First-principles data

At the r2SCAN+rVV10 level, a palladium substitutional on germanium (Pd_Ge) in ordered GeSe0.25S0.75 (P-1, triclinic) (an ordered alloy, on the 2i site with 2 S + 1 Se neighbours at a mean 2.48 Å) shows a nearest-neighbor Pd-S distance (charge state 0) of 2.33 Å, a Pd displacement from the ideal lattice site, charge state 0 of 0.83 Å, a nearest-neighbor Pd-S distance (charge state -1) of 2.41 Å, a Pd displacement from the ideal lattice site, charge state -1 of 0.91 Å, a nearest-neighbor Pd-S distance (charge state -2) of 2.37 Å and a Pd displacement from the ideal lattice site, charge state -2 of 1.06 Å.